Computed values

compound; case; functional; remark; result
monolayer GaSe-type AlTe on a polar monolayer of α-In2Se3; 1×1 on 1×1 cells, the polar layer strained to fit, as the polar layer's dipole switches from away from GaSe-type AlTe to toward it; optB86b-vdW; not checked against measurements; "change in energy 1.72 meV/Å²; change in the electrostatic potential step (vacuum above minus below) 2.036 V; change in the mean electrostatic potential at GaSe-type AlTe's atoms relative to the polar layer's 0.924 V"
ZrSe2/Ga2Se3 heterobilayer with polar α-In2Se3-type Ga2Se3; 1x1 on 1x1, misfit strain in the polar layer, difference between its polarization states, P toward ZrSe2 minus P away; HSE06-D3(BJ) on r2SCAN+rVV10 geometries; not checked against measurements; change in energy 1.24 meV/Å²